crystal & symmetry & method & remark & E$_f$ [eV per atom] \\
\hline
BeZnS$_2$ & Cm & WC & doubtful: it includes the strain energy of another functional's geometry & -0.95 \\
Sc2SnN & R-3m & DFT-HSE06 & doubtful: it includes the strain energy of another functional's geometry & -1.36 \\
Y$_2$C & P6$_3$/mmc & DFT-PBEsol & - & -0.30 \\
MgCoGa & I4mm & SevenNet-0 (machine-learned potential) & doubtful: it relaxed to a cell whose proportions differ from the given one's by over 8% & -0.16 \\